Arsenic replacing nitrogen (next to 1 Al and 3 In) in AlInN2 in R3m (1 of 16 replaced) was studied in GGA-PBEsol, where its substitution energy equals 3.78 eV.